crystal & symmetry & case & functional & remark & theoretical band gap [eV] & lab value \\
\hline
TaCdZnN3 & Cm, No. 8 & periodic 2/2 multilayer & PBEsol & - & 1.53 & - \\
W2C3 & Cmcm, No. 63 & - & WC & - & 0.00 & - \\
CdMgTe2 & P-3m1, No. 164 & periodic 3/3 multilayer & SG4 & - & 0.00 & - \\
NiTe & - & freestanding sheet, two monolayers in the same orientation, tellurium above nickel & HSE06+D3(BJ) & - & 0.00 & - \\
zincblende BiGa & - & - & HSEsol & - & 0.00 & - \\
Pt6CoFe & R-3m, No. 166 & periodic 2/2 multilayer & PBEsol+DMFT & - & 0.00 & - \\
Ga2In2PN2Sb & P-4, No. 81 & periodic 2/2 multilayer & HSE06 & - & 0.44 & - \\
RbBrF & I4/mmm, No. 139 & - & TM & - & 2.54 & - \\
TiZrS4 & P2/m, No. 10 & - & LDA & doubtful: the gap is so narrow that the bands may be crossed or inverted & 0.11 & - \\
SiSSe & C2/m, No. 12 & - & HSE06+D3 & - & 3.43 & - \\
Ga2Co3Fe & Cmmm, No. 65 & - & WC & - & 0.00 & - \\
BiSbNb2O8 & Cm, No. 8 & periodic 1/1 multilayer & HSE06 & - & 3.19 & - \\
GaAlNi2Pd2Pt2 & Pmmm, No. 47 & periodic 1/1 multilayer & HSE06 & - & 0.00 & - \\
AuAgSr2Ba2O4F2 & Cm, No. 8 & periodic 2/2 multilayer & HLE17 & - & 3.65 & - \\
SnNi2Sb & Amm2, No. 38 & - & PBEsol & - & 0.00 & - \\
TaSeS & Cm, No. 8 & - & HSE06+D3(BJ) & - & 0.00 & TaSeS (1T, P-3m1): band gap 0 eV (a metal, no gap) \\